Simulation summary

DFT-PBEsol run on intermetallic LaAuAl3 (space group #107), Si_Al defect (4-fold site), 1/15 substitution finished: density of states within about 0.4 eV of the Fermi energy = 0.272 states/eV per atom
DFT-PBEsol run on NbSiAs (space group #129), Pb_As defect, 1/8 substitution finished: density of states within about 0.4 eV of the Fermi energy = 0.250 states/eV per atom